DFT results

Crystal  Space group  System  Theory  Computed largest eigenvalue gap in the neighborhood of the Fermi level [eV]  Computed energy gap between occupied and unoccupied states [eV]  measured
Sc2MnTeO8  Cmmm  neutral Mn-on-Sc antisite, 24-atom cell  GW (G0W0 from r2SCAN)  0.944  0.944  -
PbGeI<sub>4</sub>  C2/m  Pb-site Al, 25% Al  rVV10  1.147  0.136  -
HgZn3S4  Pm  -  SOGGA11-X  4.088  4.088  -
thortveitite-type In<sub>2</sub>Ge<sub>2</sub>O<sub>7</sub>  -  Ge-site Si, 1 in 6  HSE06  4.020  4.020  undoped In2Ge2O7 (C2/m): band gap = 4.43 eV